Calculations on W self-diffusion along the coincidence interface of W(110) with Al-terminated α-Al2O3(0001) (11:4 coincidence cell, rotation angle 7.1°, Al2O3 strained by 3% and -3.4%) with PBEsol (remark: the same calculation in r2SCAN missed its lab check; an idealized interface; metastable, as the host can rebuild around the defect; the cell's two interfaces act on each other across the thin layer) yield a self-interstitial formation energy in W of 0.25 eV.